compound; symmetry; theory; result
C16H12Cl3NO4; P1; r2SCAN+rVV10; "energy above hull 351 meV/atom; cohesive energy 4.95 eV/atom; density 1.61 g/cm³"
RbNa2AlH6; R3; r2SCAN meta-GGA; distance to the next valence band 0.00 eV
OsPbF6; P-1; r2SCAN shifted to the HSE06 gap; "calculated onset above band gap 0.07 eV; onset of direct absorption at 10 per μm 5.76 eV; direct absorption at 589 nm 0.00 per μm; efficiency of an ideal solar cell 0.5 μm thick by direct absorption 6.6 %"
SrMgF4 (strontium magnesium fluoride); P21/c; r2SCAN meta-GGA; "electron density of states mass 0.55 m_e; effective density of conduction states at 300 K 1e+19 per cm³; distance to the next conduction band 1.98 eV; hole mass 16 m_e; hole density of states mass 17 m_e; effective density of valence states at 300 K 1.7e+21 per cm³"
Ni2Ge (dinickel germanide); P21/m; r2SCAN meta-GGA; "permittivity at 633 nm (ε1) -6.4; permittivity at 633 nm (ε2) 20"
Al5RuFe4; P4/mmm; r2SCAN meta-GGA; energy of formation -0.32 eV per atom
AgRb2Br3; Pnma; r2SCAN+rVV10; mean electron mass 0.38 electron masses
Y2Rh5InGe2; P4/mbm; r2SCAN meta-GGA; "plasma frequency 3.16 eV; rms Fermi velocity 5.19 ×10⁵ m/s; resistivity times mean free path 26.5 ×10⁻¹⁶ Ω m²; lowest plasma frequency 1.57 eV; highest plasma frequency 5.00 eV; resistivity times mean free path along best axis 10.9 ×10⁻¹⁶ Ω m²"
NpAc2K3Se6; C2/m; HSE06 hybrid DFT; calculated least direct gap 2.58 eV
Au4Al; Cmmm; r2SCAN meta-GGA; "elastic constant (C11) 161 GPa; elastic constant (C12) 121 GPa; elastic constant (C13) 96.7 GPa; elastic constant (C22) 174 GPa; elastic constant (C23) 117 GPa; elastic constant (C33) 159 GPa"
Ba3Au5; Cmcm; r2SCAN meta-GGA; states at the Fermi level 0.38 per eV per atom
CoGeO3 (cobalt metagermanate); R-3; r2SCAN+U; "quadrupole coupling size (Ge) 9.58 MHz; highest NQR line (Ge) 1.60 MHz; field gradient Vzz (O) -7.36 ×10²¹ V/m²; field gradient's asymmetry (O) 0.50; quadrupole coupling size (O) 4.56 MHz; highest NQR line (O) 1.31 MHz"
Ag4Pd3; Immm; r2SCAN meta-GGA; "shear modulus 42.2 GPa; Young's modulus 115 GPa; Poisson ratio 0.36; density 11 g/cm³; hydrostatic bulk modulus 135 GPa; universal anisotropy index 1.6"
Ti3O5 (trititanium pentoxide); P1; r2SCAN+U; "electron mass (along a) 1.7 m_e; electron mass (normal to the ac plane) 8.6 m_e"
Rh8MgCa3; R3m; HSE06 hybrid DFT; calculated band gap 0.00 eV
InBeLa3S7; P63; r2SCAN meta-GGA; "electrons per atom (filled shells, S 3p) 4.7; band centre from the valence band top (filled shells, S 3p) -1.83 eV"